[ωB97M-V/SMD//B3LYP-D4 with 12 explicit outer waters] [Cu(NH₂OH)(H₂O)₅]²⁺(aq), octahedral, doublet, ligand bound by 1 amine N, protonated at O on N; ligand, in any protonation state: hydroxylamine: total IAO charge on the outer water molecules = 0.53 e